DFT results

With r²SCAN, we obtain for Ba3MnN3 in P63/m a bulk elastic modulus of 40 GPa.